Computed values

| Compound | Symmetry | System | Theory | D(E) averaged from about 0.2 eV below to about 0.2 eV above E_F [states/eV per atom] |
|---|---|---|---|---|
| Sr4Ag | Fdd2, no. 43 | (010) face, 7.5-Å-thick slab | HSE06 | 0.731 |